Calculated properties

Si (Fd-3m), interstitial O at the 90° Shockley partial, Burgers vector 1/6⟨112⟩, line along ⟨110⟩, glide plane (111), core structure: glide set, with the double-period reconstruction, one defect per 15.4 Å of line by r2SCAN (remark: this method missed its lab check) -> E_b to the dislocation (E_b > 0 attractive), E_F − E_VBM = 0.07 eV 1.06 eV, E_b to the dislocation (E_b > 0 attractive), E_F − E_VBM = 0.59 eV 1.06 eV